Calculated properties

formula  space group  case  theory  remark  result
SnCaBaSb₂  Cmc2₁  with the lattice vectors of BaCaZnSb₂  GGA-PBEsol  without LO-TO splitting  highest zone-center phonon frequency 226 cm⁻¹
MoZrSe₃Te  P3m1  -  BEEF-vdW  -  density of states within about 0.2 eV of the Fermi level 0.338 states/eV per atom